At the optB88-vdW level, Ti4NbN5 [C2/m] shows a DOS within ~0.2 eV of E_F of 0.439 states/eV per atom.

At the r²SCAN level, ordered Hf0.5Ti0.5MoSi2 [Pmm2] shows a DOS within ~0.2 eV of E_F of 0.477 states/eV per atom.

According to GGA-PBE, PdPtGeSi [Pm] (+2% biaxial strain in the (001) plane, other dimensions held) has a DOS within ~0.2 eV of E_F of 0.251 states/eV per atom.

At the AM05 level, CuGe2 [I4/mcm] (started as Fmmm) shows a DOS within ~0.2 eV of E_F of 0.350 states/eV per atom.

At the LAK level, NbMoN2 [P-3m1] (+2% biaxial strain in the (10-10) plane, other dimensions held) shows a DOS within ~0.2 eV of E_F of 0.399 states/eV per atom and a ⟨v_F⟩ of 5.892 10⁵ m/s.

According to WC, Nb2CrN3 [Immm] has a DOS within ~0.2 eV of E_F of 0.542 states/eV per atom, a spin polarisation in the vicinity of the Fermi level of 40.67 % and a maximum local spin moment of 2.222 μB.

According to r²SCAN, HfZrN2 [P-6m2] (+2.25% biaxial strain in the (10-10) plane) has a DOS within ~0.2 eV of E_F of 0.271 states/eV per atom.

At the WC level, rock-salt NbC [Fm-3m] (on the lattice of NbN) shows a DOS within ~0.2 eV of E_F of 0.343 states/eV per atom and a ⟨v_F⟩ of 8.486 10⁵ m/s.

At the GGA-PBEsol level, CuSe2 [Pnnm] shows a DOS within ~0.2 eV of E_F of 0.470 states/eV per atom.

At the GGA-PBE level, Hg2PCl [R3m] (on the lattice of Hg2AsCl) shows a DOS within ~0.2 eV of E_F of 0.119 states/eV per atom.

According to PW91, ordered PtGe0.5Si0.5 [Pmc21] has a DOS within ~0.2 eV of E_F of 0.240 states/eV per atom.

At the LAK level, Nb4CAs3 [Pmmm] shows a DOS within ~0.2 eV of E_F of 0.704 states/eV per atom.

According to GGA-PBE, CoCu2 [P-3m1] (on the lattice of PtCu2) has a DOS within ~0.2 eV of E_F of 0.901 states/eV per atom, a ⟨v_F⟩ of 3.580 10⁵ m/s, a spin polarisation in the vicinity of the Fermi level of -62.69 % and a maximum local spin moment of 1.781 μB.

At the LDA level, BaLaSi4 [P2/m] shows a DOS within ~0.2 eV of E_F of 0.499 states/eV per atom.

At the GGA-PBEsol level, hcp Cu [P63/mmc] (+1% biaxial strain in the (11-20) plane) shows a DOS within ~0.2 eV of E_F of 0.326 states/eV per atom, a ⟨v_F⟩ of 9.629 10⁵ m/s and an energy relative to the unstrained structure of 0.712 meV per atom.

At the rSCAN level, RuBiFe2O6 [R3] shows a DOS within ~0.2 eV of E_F of 0.214 states/eV per atom, a spin polarisation in the vicinity of the Fermi level of -80.83 % and a maximum local spin moment of 3.890 μB.

At the GGA-PBE level, delta-WN [P-6m2] (+2.4% biaxial strain in the (0001) plane, other dimensions held) shows a DOS within ~0.2 eV of E_F of 0.546 states/eV per atom, a ⟨v_F⟩ of 6.631 10⁵ m/s, an energy relative to the unstrained structure of 28.30 meV per atom and a mean biaxial stress (tension positive) of 17.52 GPa.

At the GGA-PBE level, Sn5Bi [R-3m] shows a DOS within ~0.2 eV of E_F of 0.444 states/eV per atom.

At the PBE+D2 level, Cr4AlSnC2 [P-6m2] (+2.4% biaxial strain in the (0001) plane, other dimensions held) shows a DOS within ~0.2 eV of E_F of 0.871 states/eV per atom, a spin polarisation in the vicinity of the Fermi level of 14.63 % and a maximum local spin moment of 0.707 μB.

According to GGA-PBE, TaSi3C2Ge2 [P3m1] has a DOS within ~0.2 eV of E_F of 0.409 states/eV per atom.

At the GGA-PBEsol level, MoAu7 [Fm-3m] shows a DOS within ~0.2 eV of E_F of 0.570 states/eV per atom, a spin polarisation in the vicinity of the Fermi level of -17.04 % and a maximum local spin moment of 2.318 μB.

According to r²SCAN, CoAl4 [I4/m] has a DOS within ~0.2 eV of E_F of 0.427 states/eV per atom.

According to GGA-PBE, Ag5CuSn2 [Pmm2] (-3% biaxial strain in the (100) plane) (remark: doubtful) has a DOS within ~0.2 eV of E_F of 0.240 states/eV per atom.

At the SCAN level, MgW [Cmmm] (+0.75% biaxial strain in the (001) plane) shows a DOS within ~0.2 eV of E_F of 0.519 states/eV per atom, a ⟨v_F⟩ of 5.252 10⁵ m/s, an energy relative to the unstrained structure of 2.361 meV per atom and a mean biaxial stress (tension positive) of 3.083 GPa.